Simulation summary

Task: estimate the vdW-DF3-opt2 result for Cr2CP2 (R-3m).
Answer: calculated band gap 0.00 eV